compound & symmetry & system & functional & remark & surface energy [J/m2] & expt. \\
\hline
CSi3 & Fmm2 & (100) surface, 10.2 Å film & PET-OMat-S (machine-learned potential) & - & 1.2 & - \\
tantalum monoarsenide (TaAs) & P6̄m2, hexagonal & (112̄0) slab, slab thickness = 6.8 Å & PBEsol & - & 2.2 & - \\
Nb₂TaCN₂(010) surface & Immm, orthorhombic & slab thickness = 4.4 Å & LDA & - & 1.6 & - \\
ZrO2 & Pca21 & (100) surface, 7.9 Å film & r2SCAN & doubtful: the cells may differ in a second way, such as a distortion that only some of them made, so their differences needn't come from the stated change & 1.4 & ZrO2 (monoclinic, P21/c): mean surface energy 3.4 J/m² (surface enthalpy, anhydrous surface, averaged over facets, calorimetry on nanoparticles) \\
cubic scandium dodecaboride(001) surface & - & slab thickness = 7.4 Å & optB88-vdW & doubtful: it includes the strain energy of another functional's geometry & 4.1 & - \\
D03 AlCu₃(110) surface & - & slab thickness = 4.1 Å & LDA & doubtful: it includes the strain energy of another functional's geometry & 2.1 & - \\
scheelite-type strontium molybdate(VI) & I4₁/a, tetragonal & (001) slab, slab thickness = 12.2 Å & r2SCAN & - & 0.5 & - \\
Al₂Ga₂N₃P(112̄0) surface & P3m1, trigonal & slab thickness = 8.3 Å & MACE-MPA-0 (machine-learned potential) & - & 1.0 & - \\
WP & P-6m2 & (11-20) surface, 6.4 Å film & revPBE & doubtful: it includes the strain energy of another functional's geometry & 2.2 & - \\
cobalt ditelluride (CoTe₂) & Pnnm, orthorhombic & (010) slab, slab thickness = 12.4 Å & PBE & doubtful: it includes the strain energy of another functional's geometry & 0.2 & - \\
silver copper chloride AgCuCl₂ & P3m1, trigonal & (112̄0) slab, slab thickness = 3.9 Å & PBEsol & doubtful: it includes the strain energy of another functional's geometry & 0.1 & - \\
ordered Hg₀.₂₅Mg₀.₇₅S₀.₅Te₀.₅(112̄0) surface & P3m1, trigonal & slab thickness = 10.8 Å & PET-OMat-S+D3(BJ) (machine-learned potential) & - & 0.4 & - \\
ordered In₀.₂Al₀.₈Sb(100) surface & Imm2, orthorhombic & slab thickness = 4.5 Å & PET-OMat-S (machine-learned potential) & - & 0.4 & - \\
niobium tungsten silicide NbWSi₄ & C2/m, monoclinic & (100) slab, slab thickness = 8.0 Å & PBE & - & 2.0 & - \\
VTiGe₂Si₂(110) surface & F222, orthorhombic & slab thickness = 8.4 Å & PBEsol & doubtful: it includes the strain energy of another functional's geometry & 2.2 & - \\
intermetallic CuZnAl₄(100) surface & I422, tetragonal & slab thickness = 9.3 Å & AM05 & - & 1.4 & - \\